[RPBE-D3//r2SCAN+rVV10] H2O adsorbed on α-quartz SiO2(10-10) with 7.6 vicinal silanols per nm², 0.76 intact molecules per nm² (remark: the same calculation in r2SCAN+rVV10 missed its lab check): E_ads (negative for stable adsorption) = -0.50 eV